* cubic gallium(II) selenide (GaSe) in Pa-3: vdW-DF-cx formation energy -0.36 eV/atom [lab value: GaSe (phase not stated): formation enthalpy -38 kcal/mol (298 K)]
* tetragonal ordered AgHg0.5Zn0.5Br2 in I-42m: r²SCAN formation energy -0.52 eV/atom